Calculated properties

1. CH$_4$ adsorbed on a bare anatase TiO$_2$(101) slab, coverage 0.86 × 10¹⁴ cm⁻², molecular state: r2SCAN+rVV10 E$_{ad}$ (negative values indicate attraction to the surface) -0.25 eV
2. 4H-SiC in P63mc, F on C's site next to interstitial F, 4H polytype, charge 0, on the C site with 4 Si at 1.89 Å: r2SCAN (remark: such values missed their lab check) mean initial-state C 1s binding energy shift of 2 atoms at 3.0 Å from the defect centre, relative to the pristine crystal 0.45 eV, mean C 1s BE shift vs. defect-free bulk in the initial-state approximation (2 atoms 3.1 Å from the defect centre, lower-valued of 2 groups at this distance) 0.00 eV, initial-state C 1s core-level binding energy shift relative to the pristine crystal, averaged over 2 atoms at 3.1 Å from the defect center (higher value of 2 inequivalent site types at that distance) 0.44 eV, mean C 1s BE shift vs. defect-free bulk in the initial-state approximation (5 atoms 3.2 Å from the defect centre, lower-valued of 2 groups at this distance) 0.05 eV, initial-state ΔE$_B$(C 1s) w.r.t. perfect crystal (one atom at r = 3.2 Å from defect center, higher-valued of 2 site types at this r) 0.10 eV
3. [Cu(OH)4]2- (solvent: water), square planar, doublet: B3LYP-D4/C-PCM with no outer waters copper–hydroxide bond length 1.973 Å
4. Rh self-diffusion in bulk Rh: r2SCAN (remark: this method missed its lab check) migration barrier of the Rh vacancy 1.89 eV, migration barrier of the Rh self-interstitial 0.26 eV
5. α-cristobalite SiO2(101) with 4.9 single silanols per nm², band of the bend of CH bonded to two C and Ru (mixed with the C-C stretch of CH bonded to two C and Ru; the highest in wavenumber of 5 such; 2 modes per cell) at the reacting site after the step O-H* + RuCp2 → O-Ru(C5H5)* + CpH, 1.6 nm² cell: PBEsol (remark: such values missed their lab check in r2SCAN+rVV10; the product may have lower forms) intensity-weighted mean harmonic frequency 1378 cm^-1
6. wurtzite AlN, vacant N site (Va$_\text{N}$), total magnetic moment 0 μB for q = +1 and 1 μB for q = 0: DD-r2SCAN (remark: such values missed their lab check) vertical transition energy for radiative electron capture, initial charge state +1 0.92 eV, E$_{abs}$ for electron photoemission to the conduction band from q = 0 (vertical) 2.91 eV, vertical emission energy for recombination of a valence band hole with the defect in charge state 0 3.74 eV, vertical photoionization energy for hole emission from charge state +1 5.73 eV
7. reaction of ZnCl$_2$ with N$_2$H$_4$ to form Zn(NH$_2$NH)Cl and HCl in the gas phase: ωB97M-V//ωB97X-D3(BJ) enthalpy of reaction at 298 K 109.9 kJ mol⁻¹, ΔG$_r$ at 1 bar and 100 °C 104.1 kJ mol⁻¹, ΔG$_r$ at 1 bar and 200 °C 102.4 kJ mol⁻¹, ΔG$_r$ at 1 bar and 300 °C 100.7 kJ mol⁻¹, ΔG$_r$ at 1 bar and 400 °C 98.9 kJ mol⁻¹
8. wurtzite GaN in P6$_3$mc, #186, Au on the Ga site (Au$_\text{Ga}$), total magnetic moment 2 μB for q = 0 and 1 μB for q = -1: HSE06 ΔQ (0/-1) 2.52 amu^½ Å, peak atomic displacement for the 0/-1 charge-state pair 0.15 Å
9. substitutional nitrogen impurity (N_O) in amorphous In-Ga-Zn-O of composition In:Ga:Zn = 3:1:1, O site whose first coordination shell was Zn at 1.96, 2.06 and 2.14 Å plus In at 2.08 Å: DD-PBE0 (remark: a learned potential made the glass; not checked against measurements, and a related check on crystals missed; a single hole may be bound too weakly; one site in one model) (+/0) CTL below the CBM 0.84 eV, (0/−) CTL below the CBM 0.42 eV, (+/0) CTL above the VBM 2.34 eV, (0/−) CTL above the VBM 2.76 eV
10. O-deficient orthorhombic Pca2_1 HfO$_2$ with uncompensated vacancies on 3.12% of the O sites, fully relaxed Hf$_{32}$O$_{62}$ supercell, single-domain, x_1 along the long axis and x_3 along P, with P referenced to fluorite: HSE06 (remark: not checked against measurements) elastic modulus C11 380 GPa, elastic modulus C22 409 GPa, elastic modulus C33 388 GPa, elastic modulus C23 128 GPa, elastic modulus C13 107 GPa, elastic modulus C12 145 GPa
11. bare Si(100), with buckled dimers (p(2×2)), C atom (in C3H9OSi; bonded to 3 H and Si; one of 3 alike) of reacted SiMe3(OMe) (split into C3H9OSi (on Si) and CH3 (on Si)), coverage 0.85 per nm²: PBEsol ΔSCF on r2SCAN+rVV10 geometries (remark: its lab check passed, but had no case like this; other products may be lower) C 1s XPS peak position on a binding-energy scale zeroed at the adsorbate-free surface's vacuum level and calibrated with one measured line 289.12 eV
12. dissociative electron attachment to gas-phase BS producing B⁻ and S: CCSD(T)//ωB97X-D3(BJ) (remark: not checked against measurements) thermochemical onset at 0 K 5.38 eV
13. interstitially O-doped Σ5 (210)[001] symmetric tilt GB in CsCl-type NiAl, solute coverage 1.36 atoms/nm²: PBEsol (remark: not checked against measurements) lowest segregation energy relative to the same kind of site in bulk NiAl (negative if bound) -2.08 eV
14. a regular Hf-O bond near the interface of amorphous HfO2 on amorphous SiO2, 2.1 Å into the amorphous HfO2 from interface 1, total charge 0, reaction: among the atoms of Hf-O + H2O, a step that breaks Hf-O, Hf-O, Hf-O and O-H and forms Hf-O, Hf-O, Hf-O, Hf-O, Hf-O and O-H: r2SCAN (remark: one path at one site in one model; a more direct path may be much lower; not checked against measurements) saddle-point energy relative to the neutral site and H$_2$O at infinite separation 1.83 eV
15. gaseous WO2(OH)(OtBu), name: (tert-butoxo)(hydroxo)dioxotungsten: B2GP-PLYP-D3(BJ)//ωB97X-D3(BJ) (remark: not checked against measurements; spin-contaminated) first vertical ionization energy 11.00 eV
16. amorphous indium zinc oxide with an atomic In:Zn ratio of 1:5, O atom (neighbours Zn at 1.89 Å (which has 3 O), Zn at 1.94 Å (3 O), Zn at 1.99 Å (4 O), In at 2.23 Å (6 O); 3.45 Å from the defect) at an O vacancy (charge +2; the missing O was bonded to 4 Zn; nearest metals Zn at 2.1 Å, Zn at 2.5 Å, Zn at 2.6 Å, Zn at 2.7 Å and Zn at 3.7 Å): LAK on r2SCAN geometries (remark: such values missed their lab check; a learned potential made the glass; includes a lasting rearrangement of the glass) ¹⁷O C_Q 2.53 MHz, asymmetry η$_Q$ of the quadrupole coupling tensor 0.35
17. Cl on O's site in amorphous In-Ga-Zn oxide (In:Ga:Zn = 1:1:4), Fermi level at the conduction band minimum, against ½Cl2 and ½O2: HISS (remark: a learned potential made the glass; not checked against measurements; some of its traps are shallow in r2SCAN, and may ionise in a larger cell) site-to-site variation (standard deviation) of ΔH$_f$ for the defect with charge -1 0.63 eV
18. gas-phase ion-pair formation e⁻ + Rh(OMe) → Rh⁺ + OCH3⁻ + e⁻: CCSD(T)//ωB97X-D3(BJ) (remark: not checked against measurements; an atom's spin-orbit lowering may be too small) thermochemical onset at 0 K 8.45 eV
19. C in Fd$\bar{3}$m, #227, substitutional Cl (Cl$_\text{C}$), q = +2, S = 1/2, n$_{def}$ = 1 × 10²⁰ cm⁻³, no scattering by free electrons or holes: HSE06 (partly with r2SCAN force constants) + T-matrix and Boltzmann transport (remark: the same calculation in r2SCAN missed its lab check on dopants that give free carriers; leaves out scattering by the defect's spin or reorientation; from a small supercell, whose images affect the defect strongly; the force constants are rough) mean phonon-defect scattering rate τ⁻¹ at 4 THz from the mass perturbation V$_M$ alone 0.17 ns⁻¹, mean phonon-defect scattering rate τ⁻¹ at 6 THz from the mass perturbation V$_M$ alone 1.1 ns⁻¹, mean phonon-defect scattering rate τ⁻¹ at 8 THz from the mass perturbation V$_M$ alone 4.6 ns⁻¹, mean phonon-defect scattering rate τ⁻¹ at 12 THz from the mass perturbation V$_M$ alone 73 ns⁻¹, mean phonon-defect scattering rate τ⁻¹ at 16 THz from the mass perturbation V$_M$ alone 140 ns⁻¹, mean phonon-defect scattering rate τ⁻¹ at 24 THz from the mass perturbation V$_M$ alone 67 ns⁻¹
20. gaseous GeCl2Br, name: bromodichlorogermyl radical: ωB97X-D3(BJ) harmonic frequency ω_1 (of 6 modes, lowest first) 108 cm^-1, harmonic frequency ω_2 (of 6 modes, lowest first) 124 cm^-1, harmonic frequency ω_3 (of 6 modes, lowest first) 158 cm^-1, harmonic frequency ω_4 (of 6 modes, lowest first) 309 cm^-1, harmonic frequency ω_5 (of 6 modes, lowest first) 422 cm^-1, harmonic frequency ω_6 (of 6 modes, lowest first) 441 cm^-1
21. Al$_2$O$_3$ with an amorphous structure, reaction Al-O + HCl → Al-Cl + H-O of one molecule with one Al-O bond, for one representative 1.83 Å Al–O bond, attacked Al coordinated by 5 O, leaving O by 3 Al, at 98° and 107° to the breaking bond: r2SCAN+rVV10 (remark: a learned potential made the glass; other bonds change too; the molecule falls apart with no barrier; the attacked bond doesn't fully break) ZPE-corrected minus uncorrected reaction energy (both measured from the free gas and the empty glass) 0.17 eV
22. aqueous [Ce(C$_5$H$_7$O$_2$)(H$_2$O)$_7$]²⁺ ion, tricapped trigonal prismatic, doublet, ligand bound by 2 carbonyl O; ligand, in any protonation state: acetylacetonate: B3LYP-D4/C-PCM with no outer waters shortest bond length from Ce to the ligand's carbonyl O 2.409 Å, longest bond length from Ce to the ligand's carbonyl O 2.445 Å, shortest cerium–water bond length 2.615 Å, longest Ce–water bond distance 2.657 Å
23. two-atom system of uncharged He and La in free space, zero of energy at infinitely separated atoms, lowest electronic state obtained: scalar-relativistic r2SCAN (remark: not checked against measurements; r2SCAN's free La atom has a configuration that isn't the lowest in CCSD(T)) V(r = 2 Å) 0.667 eV, V(r = 2.2 Å) 0.340 eV, V(r = 2.4 Å) 0.205 eV, V(r = 2.6 Å) 0.136 eV, V(r = 2.8 Å) 0.101 eV, V(r = 3 Å) 0.078 eV
24. Hf-substituted wurtzite AlN (cation-site fraction 6.25%) with compensating cation vacancies (cation-site fraction 2.08%), (0001)-oriented film at -3% biaxial strain, single Al$_{44}$Hf$_3$N$_{48}$ special quasirandom structure: LDA (remark: the same calculation in HSE06 missed its lab check) calculated VBM–CBM gap (counting any defect levels) 2.60 eV
25. bare Ru(0001), reaction TiCl4 → TiCl3* + Cl*, 1.01 nm² cell: r2SCAN+rVV10 (remark: other bonds change too) Bader charge on the reacting Ru atom in the transition state -0.05 e, Bader charge on the reacting Ti atom in the transition state 1.60 e, Bader charge on the reacting Cl atom in the transition state -0.50 e
26. the aqueous oxidation of the Ge-Ge bond of GeHF2-GeH3 (a cluster model of germanium) by HO2⁻, 3 further explicit waters, etchant at 1 mol/L, multistep oxidation: ωB97M-V/SMD//B3LYP-D4 (remark: this method missed its lab check) electronic energy change on forming the reactant complex from the isolated reactants -27.3 kJ mol⁻¹, electronic energy of the intermediate adduct with respect to the isolated reactants -94.3 kJ mol⁻¹, ΔE$_{elec}$ of the product complex vs. separated reactants -494.5 kJ mol⁻¹
27. isolated molybdenum adatom on the (100) surface of copper subjected to 3% tensile biaxial strain: transition-state theory on RPBE with r2SCAN+rVV10's prefactor (remark: not checked against measurements) jump rate per path along the easiest diffusion direction at 25 °C 12000 s⁻¹, jump rate per path along the easiest diffusion direction at 100 °C 560000 s⁻¹, jump rate per path along the easiest diffusion direction at 250 °C 4.7e+07 s⁻¹, jump rate per path along the easiest diffusion direction at 400 °C 5.4e+08 s⁻¹
28. gaseous ReF3, name: rhenium trifluoride: ωB97M-V without VV10//ωB97X-D3(BJ) (remark: not checked against measurements) static isotropic electronic polarizability α$_{iso}$ 6.10 Å³
29. the gas-phase dissociative electron attachment e⁻ + PH2(NEtMe) → PH2⁻ + NEtMe: r2SCAN-D4//ωB97X-D3(BJ) (remark: not checked against measurements) thermochemical onset at 0 K 1.32 eV
30. Sc at the Al site in the (111)-oriented Al$_3$Sc/TiN coincidence-lattice interface with Ti-terminated TiN, 1 antisite/0.87 nm², 1:4 surface-cell match, twist angle 0°, strain in TiN of -3.4% and -3.4%: PBEsol (remark: not checked against measurements; an idealized interface, with no sites tried inside the TiN) E$_{seg}$,min (from a substitutional site in bulk Al$_3$Sc, negative if bound) -0.08 eV
31. hydroxylated monoclinic HfO2(-111), with 2.3 terminal OH and 2.3 bridging OH per nm², band of the O-H stretch of hydrogen-bonded OH bonded to two Hf (one mode per cell) at the reacting site before the step OH* + aniline → NHPh* + H2O, 1.3 nm² cell: PBEsol mean bond length ⟨r⟩ of the stretching bonds 1.030 Å
32. Σ3 (11$\bar{1}$)/($\bar{1}$$\bar{1}$5)[1$\bar{1}$0] asymmetric tilt interface of CsCl-structured IrAl: r2SCAN (remark: not checked against measurements) grain boundary energy 0.844 J m-2, excess volume per unit area 0.33 Å